pyrite-type zinc disulfide was studied in hybrid DFT (HSE06), where its calculated least direct gap equals 2.94 eV, its density equals 4.06 g/cm³ and its energy above competing phases equals 158 meV/atom.

Within DFT (r2SCAN), Ca3Rh4Ge13 (space group #223) is found to have a net moment of 0.00 μB per atom.

Within r2SCAN+rVV10, neutral Va(N) in CaInN (space group #63) (under nitrogen-rich conditions) is found to have a defect formation energy of 2.13 eV.

Within DFT (r2SCAN), MoRh2Pt6 (space group #162) is found to have a bulk modulus of 277 GPa.

Within r2SCAN+rVV10, K2NaVSe4 (space group #70) is found to have a net moment of 0.00 μB per atom.

Within DFT (r2SCAN), Hf4ZnC3Bi (space group P21/m) is found to have a density of 11.82 g/cm³, an energy above competing phases of 0 meV/atom, a cohesive energy of 6.62 eV/atom and a states at Fermi level of 0.20 per eV per atom.

Within G0W0@r2SCAN, before the exciton, Li5AuO4 (space group #12) is found to have a calculated band gap by G0W0, before the exciton of 4.78 eV.

Within DFT (r2SCAN), In3B7N10 (space group #174) is found to have a net moment of 0.00 μB per atom.